Simulation summary

the reaction Pt(CH3)3(Cp)* → Pt(CH2)(CH3)2(Cp)* + H* on Si-terminated PtSi(011) (axes b < a < c) precovered with 3.8 N(CH3)2 per nm² (1.58 nm² cell) was studied in r2SCAN+rVV10//rev-vdW-DF2 (remark: the same calculation in rev-vdW-DF2 missed its lab check on clean surfaces' barriers), where its activation barrier from the adsorbed reactant equals 1.48 eV and its energy of the transition state relative to the gas-phase reactant equals 0.88 eV.
The reaction Ga(CH3)3(g) → Ga(CH3)2* + CH3* (dissociative adsorption; Ga(CH3)2 goes to the N atom and CH3 to the In atom) at two top atoms that face each other across a trough (bare In and bare N) on InN(10-10) clean surface (1.61 nm² cell) was studied in RPBE//r2SCAN+rVV10 (remark: not checked against measurements), where its adsorption energy before reaction (negative if bound) equals -0.40 eV and its reaction energy (from the separated reactants to the product) equals -0.82 eV.